Computed values

In experiments on Gd2O3 (C2/m), the density is 8.298 g/cm³ (monoclinic).
Q: What does DFT-r2SCAN give for monoclinic Gd2O3 (C2/m)?
A: The density ρ is 8.32 g/cm^3, the energy relative to competing phases is 22 meV atom⁻¹ and the cohesion energy is 7.00 eV per atom.

Q: What does DFT-r2SCAN give for BaAuP (P63/mmc, No. 194)?
A: The density ρ is 7.84 g/cm^3, the energy relative to competing phases is -71 meV atom⁻¹, the cohesion energy is 3.98 eV per atom and the density of states at the Fermi level is 0.07 per eV per atom.

Q: What does DFT-r2SCAN give for YMgIn (P-62m, No. 189)?
A: The density ρ is 4.97 g/cm^3, the energy relative to competing phases is -84 meV atom⁻¹, the cohesion energy is 3.27 eV per atom and the density of states at the Fermi level is 0.13 per eV per atom.

Task: estimate the DFT-r2SCAN result for HfTi2N2 (Immm, No. 71).
Answer: density ρ 8.16 g/cm^3, energy relative to competing phases -17 meV atom⁻¹, cohesion energy 6.74 eV per atom and density of states at the Fermi level 0.40 per eV per atom

In the lab, Sc (P63/mmc) shows a density of 3 g/cm³ (hcp) and a cohesive energy of 3.9 eV per atom (0 K).
Task: estimate the r2SCAN+rVV10 result for hcp scandium.
Answer: density ρ 3.02 g/cm^3, energy relative to competing phases 0 meV atom⁻¹, cohesion energy 4.21 eV per atom and density of states at the Fermi level 0.83 per eV per atom

Q: What does r2SCAN+rVV10 give for In2Te2S (R3m, No. 160)?
A: The density ρ is 5.52 g/cm^3, the energy relative to competing phases is 47 meV atom⁻¹ and the cohesion energy is 3.17 eV per atom.

Task: estimate the DFT-r2SCAN result for Hf4N3 (R-3m, No. 166).
Answer: density ρ 13.55 g/cm^3, cohesion energy 7.38 eV per atom and density of states at the Fermi level 0.291 per eV per atom

Task: estimate the DFT-PBEsol result for TiSnO4 (Cmm2).
Answer: density ρ 5.64 g/cm^3 and energy relative to competing phases 28 meV atom⁻¹

Q: What does DFT-r2SCAN give for MnCo2Al4 (I4/mmm, No. 139)?
A: The density ρ is 5.28 g/cm^3, the energy relative to competing phases is 27 meV atom⁻¹, the cohesion energy is 4.27 eV per atom and the density of states at the Fermi level is 0.28 per eV per atom.

Q: What does r2SCAN+rVV10 give for LiBa2CuN2 (P42/mnm)?
A: The density ρ is 5.24 g/cm^3, the energy relative to competing phases is 30 meV atom⁻¹, the cohesion energy is 3.82 eV per atom and the density of states at the Fermi level is 0.12 per eV per atom.

In experiments on In2O3 (Ia-3), the density is 7.12 g/cm³ (bulk) and the cohesive energy is 2152 kJ/mol, or 4.461 eV per atom (cubic, atomization energy at 0 K).
Task: estimate the DFT-r2SCAN result for bixbyite indium oxide (Ia-3, No. 206).
Answer: density ρ 7.03 g/cm^3, energy relative to competing phases -516 meV atom⁻¹ and cohesion energy 4.50 eV per atom

In the lab, C (Immm) shows a density of 2.25 g/cm³ (3D-polymerized body-centred orthorhombic, phase C, polycrystal, quenched from 13 GPa, 670 K, direct density measurement). In the lab, C (cubic (diamond), Fd-3m) shows a cohesive energy of 715 kJ/mol (atomization energy from thermochemical data at 298 K).
Task: estimate the r2SCAN+rVV10 result for C (Immm).
Answer: density ρ 1.95 g/cm^3, energy relative to competing phases 426 meV atom⁻¹ and cohesion energy 7.28 eV per atom

Task: estimate the r2SCAN+U result for O1-nickel dioxide.
Answer: density ρ 4.89 g/cm^3 and energy relative to competing phases 144 meV atom⁻¹

Q: What does DFT-r2SCAN give for Ba2(CN2)F2 (Cmce, No. 64)?
A: The density ρ is 4.69 g/cm^3, the energy relative to competing phases is 2 meV atom⁻¹ and the cohesion energy is 5.62 eV per atom.

Task: estimate the r2SCAN+rVV10 result for Sr2Cu2ThSe5 (C2/m, No. 12).
Answer: density ρ 6.26 g/cm^3, energy relative to competing phases 7 meV atom⁻¹ and cohesion energy 4.82 eV per atom

Task: estimate the r2SCAN+U result for Li4Mn2Ti3V3O16 (P1, No. 1).
Answer: density ρ 3.90 g/cm^3 and energy relative to competing phases 46 meV atom⁻¹

Task: estimate the DFT-r2SCAN result for eta-Ti3NiAl2N.
Answer: density ρ 4.95 g/cm^3, energy relative to competing phases -54 meV atom⁻¹, cohesion energy 5.42 eV per atom and density of states at the Fermi level 0.30 per eV per atom

In the lab, Cu2MgSnSe4 (tetragonal, I-42m) shows a density of 5.197 g/cm³ (X-ray density).
Q: What does DFT-r2SCAN give for Cu2MgSnSe4 (I-4)?
A: The density ρ is 5.07 g/cm^3, the energy relative to competing phases is 21 meV atom⁻¹ and the cohesion energy is 3.47 eV per atom.

Q: What does DFT-r2SCAN give for La5Ni6In11 (Cmmm, No. 65)?
A: The density ρ is 7.94 g/cm^3, the energy relative to competing phases is -8 meV atom⁻¹, the cohesion energy is 3.88 eV per atom and the density of states at the Fermi level is 0.33 per eV per atom.

Q: What does DFT-r2SCAN give for Sc3VC4 (Immm, No. 71)?
A: The density ρ is 4.17 g/cm^3, the energy relative to competing phases is 54 meV atom⁻¹, the cohesion energy is 6.46 eV per atom and the density of states at the Fermi level is 0.33 per eV per atom.

Task: estimate the DFT-r2SCAN result for cesium hexafluoronickelate(IV) (Cs2NiF6) (Fm-3m, No. 225).
Answer: density ρ 4.13 g/cm^3, energy relative to competing phases -118 meV atom⁻¹ and cohesion energy 3.76 eV per atom

Q: What does DFT-r2SCAN give for BaAu2O4 (I41/a, No. 88)?
A: The density ρ is 9.19 g/cm^3, the energy relative to competing phases is -227 meV atom⁻¹ and the cohesion energy is 4.11 eV per atom.

Task: estimate the r2SCAN+rVV10 result for Sr3MgIn (Cmcm).
Answer: density ρ 3.50 g/cm^3, energy relative to competing phases 45 meV atom⁻¹, cohesion energy 2.32 eV per atom and density of states at the Fermi level 0.66 per eV per atom

Task: estimate the DFT-r2SCAN result for SrNi3Ga2 (Cmmm, No. 65).
Answer: density ρ 7.12 g/cm^3, energy relative to competing phases 91 meV atom⁻¹, cohesion energy 3.87 eV per atom and density of states at the Fermi level 0.64 per eV per atom

Q: What does r2SCAN+U give for brannerite-type magnesium metavanadate?
A: The density ρ is 3.65 g/cm^3 and the energy relative to competing phases is 12 meV atom⁻¹.

Q: What does r2SCAN+rVV10 give for Ag2Al2TeSe3 (C2, No. 5)?
A: The density ρ is 5.13 g/cm^3, the energy relative to competing phases is 26 meV atom⁻¹ and the cohesion energy is 3.67 eV per atom.

Q: What does DFT-r2SCAN give for NaEu2S3 (Immm)?
A: The density ρ is 4.80 g/cm^3, the energy relative to competing phases is -43 meV atom⁻¹, the cohesion energy is 4.50 eV per atom and the density of states at the Fermi level is 1.18 per eV per atom.

Task: estimate the r2SCAN+rVV10 result for Ba3P4 (Fdd2, No. 43).
Answer: density ρ 4.26 g/cm^3, energy relative to competing phases -36 meV atom⁻¹ and cohesion energy 4.17 eV per atom

Q: What does DFT-r2SCAN give for NbPd6Tl (P4/mmm)?
A: The density ρ is 12.20 g/cm^3, the energy relative to competing phases is -13 meV atom⁻¹, the cohesion energy is 4.51 eV per atom and the density of states at the Fermi level is 0.15 per eV per atom.

Q: What does r2SCAN+U give for ludwigite-type Cu2FeO2(BO3)?
A: The density ρ is 5.15 g/cm^3 and the energy relative to competing phases is 19 meV atom⁻¹.

Task: estimate the r2SCAN+rVV10 result for Rb3ErO3 (C2/m, No. 12).
Answer: density ρ 4.87 g/cm^3 and energy relative to competing phases 71 meV atom⁻¹

Experiment gives RhAs2 (CoSb2 type, P21/c) a density of 8.15 g/cm³ (X-ray density, X-ray diffraction).
Q: What does r2SCAN+D4 give for rhodium diarsenide (RhAs2) (P-1, No. 2)?
A: The density ρ is 7.67 g/cm^3, the energy relative to competing phases is 336 meV atom⁻¹ and the density of states at the Fermi level is 0.17 per eV per atom.